First-principles data

Compound	Case	Method	Remark	Result
a shorted capacitor of polar (Pca21) Hf0.5Zr0.5O2 (111) between Ru(0001) electrodes	6 cation planes thick, ordered alloy, hcp Ru strained to fit the film, abrupt single-domain model, polarization counted from cubic fluorite, with 1/2 F added for each outermost cation at its top interface, polarized away from the top interface, planes counted from the interface that the polarization points away from	r²SCAN+rVV10	not checked against measurements	local density of states at the Fermi energy in cation plane 1 0.021 per eV per cation; local density of states at the Fermi energy in cation plane 2 0.0010 per eV per cation; local density of states at the Fermi energy in cation plane 3 6.4e-05 per eV per cation; local density of states at the Fermi energy in cation plane 4 0.00032 per eV per cation; local density of states at the Fermi energy in cation plane 5 0.0061 per eV per cation; local density of states at the Fermi energy in cation plane 6 0.13 per eV per cation
wurtzite-type AlN(0001) capacitor with Ta-terminated TaC(111) electrodes at zero bias	monodomain film of 8 cation layers, rocksalt TaC electrodes strained to the film lattice, sharp interfaces, layer index increasing along P	r²SCAN+rVV10	not checked against measurements	local density of states at the Fermi energy in cation plane 1 0.019 per eV per cation; local density of states at the Fermi energy in cation plane 2 0.0011 per eV per cation; local density of states at the Fermi energy in cation plane 3 0.00018 per eV per cation; local density of states at the Fermi energy in cation plane 4 1.7e-05 per eV per cation; local density of states at the Fermi energy in cation plane 5 2.7e-05 per eV per cation; local density of states at the Fermi energy in cation plane 6 0.00052 per eV per cation
a shorted capacitor of polar (Pca21) Hf0.5Zr0.5O2 (001) between Mo(110) electrodes	4 cation planes thick, ordered alloy, bcc Mo strained to fit the film, abrupt single-domain model, polarization counted from cubic fluorite, planes counted from the interface that the polarization points away from	r²SCAN+rVV10	not checked against measurements	local density of states at the Fermi energy in cation plane 1 0.099 per eV per cation; local density of states at the Fermi energy in cation plane 2 0.0068 per eV per cation; local density of states at the Fermi energy in cation plane 3 0.0090 per eV per cation; local density of states at the Fermi energy in cation plane 4 0.17 per eV per cation
polar orthorhombic Hf₀.₅Zr₀.₅O₂(111) thin film (space group Pca2_1) with platinum (111) top and bottom electrodes shorted together	abrupt monodomain MFM stack, ordered alloy of 4 cation layers, fcc Pt strained to the ferroelectric's lattice, P with respect to cubic fluorite, layers numbered from tail to head of P	r²SCAN+rVV10	not checked against measurements; an electrode reconstructed	local density of states at the Fermi energy in cation plane 1 0.029 per eV per cation; local density of states at the Fermi energy in cation plane 2 0.0020 per eV per cation; local density of states at the Fermi energy in cation plane 3 0.0024 per eV per cation; local density of states at the Fermi energy in cation plane 4 0.038 per eV per cation
a shorted capacitor of wurtzite Zn0.67Mg0.33O (0001) between Ta-ended TaN(111) electrodes	8 cation planes thick, ordered alloy with zigzag chains of the rarer cation, rock-salt TaN strained to fit the film, single domain, planes counted from the interface that the polarization points away from	r²SCAN+rVV10	not checked against measurements; an interface reacted	local density of states at the Fermi energy in cation plane 1 0.069 per eV per cation; local density of states at the Fermi energy in cation plane 2 0.0048 per eV per cation; local density of states at the Fermi energy in cation plane 3 0.00065 per eV per cation; local density of states at the Fermi energy in cation plane 4 0.00017 per eV per cation; local density of states at the Fermi energy in cation plane 5 0.00033 per eV per cation; local density of states at the Fermi energy in cation plane 6 0.0026 per eV per cation
metal-ferroelectric-metal stack of (001)-oriented P4mm BaTiO₃ and Pt(001) electrodes at zero bias	17 cation planes thick, ending in BaO, at -1% biaxial strain, fcc Pt strained to fit the film, abrupt single-domain model, planes counted from the interface that the polarization points away from	r²SCAN+rVV10	not checked against measurements	local density of states at the Fermi energy in cation plane 1 0.014 per eV per cation; local density of states at the Fermi energy in cation plane 2 0.020 per eV per cation; local density of states at the Fermi energy in cation plane 3 0.00026 per eV per cation; local density of states at the Fermi energy in cation plane 4 0.0014 per eV per cation; local density of states at the Fermi energy in cation plane 5 1e-05 per eV per cation; local density of states at the Fermi energy in cation plane 6 9.3e-05 per eV per cation
short-circuited W(110)/Pca2_1-Hf₀.₅Zr₀.₅O₂(001)/W(110) heterostructure	8 cation planes thick, ordered alloy, bcc W strained to fit the film, abrupt single-domain model, polarization counted from cubic fluorite, polarized from bottom to top, with one O moved from the film's outermost layer into the electrode at the top interface, one per 79 Å², neutral cell, planes counted from the interface that the polarization points away from	r²SCAN+rVV10	not checked against measurements	local density of states at the Fermi energy in cation plane 1 0.10 per eV per cation; local density of states at the Fermi energy in cation plane 2 0.0054 per eV per cation; local density of states at the Fermi energy in cation plane 3 0.00029 per eV per cation; local density of states at the Fermi energy in cation plane 4 2.2e-05 per eV per cation; local density of states at the Fermi energy in cation plane 5 4.3e-05 per eV per cation; local density of states at the Fermi energy in cation plane 6 0.00055 per eV per cation
short-circuited Al(111)/Pca2_1-ZrO₂(001)/Al(111) heterostructure	8 cation planes thick, fcc Al strained to fit the film, abrupt single-domain model, polarization counted from cubic fluorite, planes counted from the interface that the polarization points away from	r²SCAN+rVV10	not checked against measurements; the electrode is strained by up to 6.5%	local density of states at the Fermi energy in cation plane 1 0.067 per eV per cation; local density of states at the Fermi energy in cation plane 2 0.0032 per eV per cation; local density of states at the Fermi energy in cation plane 3 0.00024 per eV per cation; local density of states at the Fermi energy in cation plane 4 2.6e-05 per eV per cation; local density of states at the Fermi energy in cation plane 5 5.4e-05 per eV per cation; local density of states at the Fermi energy in cation plane 6 0.00074 per eV per cation
metal-ferroelectric-metal stack of (001)-oriented P4mm PbTiO₃ and Pt(001) electrodes at zero bias	17 cation planes thick, ending in TiO2, fcc Pt strained to fit the film, abrupt single-domain model, with Sn in place of all the outermost cations at its top interface, polarized toward the top interface, planes counted from the interface that the polarization points away from	r²SCAN+rVV10	not checked against measurements	local density of states at the Fermi energy in cation plane 1 0.036 per eV per cation; local density of states at the Fermi energy in cation plane 2 0.0029 per eV per cation; local density of states at the Fermi energy in cation plane 3 0.00061 per eV per cation; local density of states at the Fermi energy in cation plane 4 7.4e-05 per eV per cation; local density of states at the Fermi energy in cation plane 5 1.9e-05 per eV per cation; local density of states at the Fermi energy in cation plane 6 1.1e-05 per eV per cation
a shorted capacitor of tetragonal (P4mm) BaTiO3 (001) between RuO2-ended SrRuO3(001) electrodes	17 cation planes thick, ending in BaO, cubic perovskite SrRuO3 strained to fit the film, abrupt single-domain model, with Ca in place of all the outermost cations at its top interface, polarized away from the top interface, planes counted from the interface that the polarization points away from	r²SCAN+rVV10	not checked against measurements	local density of states at the Fermi energy in cation plane 1 0.030 per eV per cation; local density of states at the Fermi energy in cation plane 2 0.050 per eV per cation; local density of states at the Fermi energy in cation plane 3 0.0016 per eV per cation; local density of states at the Fermi energy in cation plane 4 0.0021 per eV per cation; local density of states at the Fermi energy in cation plane 5 3.9e-05 per eV per cation; local density of states at the Fermi energy in cation plane 6 0.00012 per eV per cation
short-circuited CoSi₂(001)/Hf₀.₅Zr₀.₅O₂(001)/CoSi₂(001) capacitor with a ferroelectric Pca2_1 film and Si-terminated electrodes	6 cation planes thick, ordered alloy, fluorite-type CoSi2 strained to fit the film, abrupt single-domain model, polarization counted from cubic fluorite, planes counted from the interface that the polarization points away from	r²SCAN+rVV10	not checked against measurements; the electrode is strained by up to 5.1%	local density of states at the Fermi energy in cation plane 1 0.051 per eV per cation; local density of states at the Fermi energy in cation plane 2 0.0058 per eV per cation; local density of states at the Fermi energy in cation plane 3 0.00024 per eV per cation; local density of states at the Fermi energy in cation plane 4 0.00039 per eV per cation; local density of states at the Fermi energy in cation plane 5 0.0048 per eV per cation; local density of states at the Fermi energy in cation plane 6 0.14 per eV per cation
a shorted capacitor of wurtzite AlN (0001) between N-ended VN(111) electrodes	8 cation planes thick, rock-salt VN strained to fit the film, abrupt single-domain model, planes counted from the interface that the polarization points away from	r²SCAN+rVV10	not checked against measurements; the electrode is strained by up to 5.6%; an electrode reconstructed	local density of states at the Fermi energy in cation plane 1 0.0031 per eV per cation; local density of states at the Fermi energy in cation plane 2 0.00087 per eV per cation; local density of states at the Fermi energy in cation plane 3 0.00011 per eV per cation; local density of states at the Fermi energy in cation plane 4 2.6e-05 per eV per cation; local density of states at the Fermi energy in cation plane 5 6.4e-05 per eV per cation; local density of states at the Fermi energy in cation plane 6 0.00057 per eV per cation
a shorted capacitor of wurtzite Al0.75Sc0.25N (0001) between Si-ended CoSi2(111) electrodes	8 cation planes thick, ordered alloy with zigzag chains of the rarer cation, fluorite-type CoSi2 strained to fit the film, abrupt single-domain model, planes counted from the interface that the polarization points away from	r²SCAN+rVV10	not checked against measurements; an electrode reconstructed	local density of states at the Fermi energy in cation plane 1 0.0035 per eV per cation; local density of states at the Fermi energy in cation plane 2 0.00030 per eV per cation; local density of states at the Fermi energy in cation plane 3 3.5e-05 per eV per cation; local density of states at the Fermi energy in cation plane 4 9.8e-06 per eV per cation; local density of states at the Fermi energy in cation plane 5 6.6e-05 per eV per cation; local density of states at the Fermi energy in cation plane 6 0.00045 per eV per cation
orthorhombic (Pca2_1) Hf₀.₅Zr₀.₅O₂(001) ferroelectric capacitor with Ti-terminated TiN(111) electrodes at zero bias	8 cation planes thick, ordered alloy, rock-salt TiN strained to fit the film, abrupt single-domain model, polarization counted from cubic fluorite, with 1/2 N added for each outermost cation at its top interface, polarized away from the top interface, planes counted from the interface that the polarization points away from	r²SCAN+rVV10	not checked against measurements; the film became distorted at an interface	local density of states at the Fermi energy in cation plane 1 0.062 per eV per cation; local density of states at the Fermi energy in cation plane 2 0.0044 per eV per cation; local density of states at the Fermi energy in cation plane 3 0.00039 per eV per cation; local density of states at the Fermi energy in cation plane 4 0.00013 per eV per cation; local density of states at the Fermi energy in cation plane 5 0.00090 per eV per cation; local density of states at the Fermi energy in cation plane 6 0.012 per eV per cation
wurtzite-phase AlN(0001) film with top and bottom WSi₂(110) electrodes shorted together	8 cation planes thick, tetragonal WSi2 strained to fit the film, abrupt single-domain model, planes counted from the interface that the polarization points away from	r²SCAN+rVV10	not checked against measurements; an electrode reconstructed	local density of states at the Fermi energy in cation plane 1 0.0066 per eV per cation; local density of states at the Fermi energy in cation plane 2 0.00049 per eV per cation; local density of states at the Fermi energy in cation plane 3 5e-05 per eV per cation; local density of states at the Fermi energy in cation plane 4 1e-05 per eV per cation; local density of states at the Fermi energy in cation plane 5 3.3e-05 per eV per cation; local density of states at the Fermi energy in cation plane 6 0.00044 per eV per cation
wurtzite-type AlN(0001) capacitor with Hf-terminated HfN(111) electrodes at zero bias	monodomain film of 8 cation layers, rocksalt HfN electrodes strained to the film lattice, sharp interfaces, layer index increasing along P	r²SCAN+rVV10	not checked against measurements	local density of states at the Fermi energy in cation plane 1 0.012 per eV per cation; local density of states at the Fermi energy in cation plane 2 0.0012 per eV per cation; local density of states at the Fermi energy in cation plane 3 8.5e-05 per eV per cation; local density of states at the Fermi energy in cation plane 4 1.4e-05 per eV per cation; local density of states at the Fermi energy in cation plane 5 5.3e-05 per eV per cation; local density of states at the Fermi energy in cation plane 6 0.00050 per eV per cation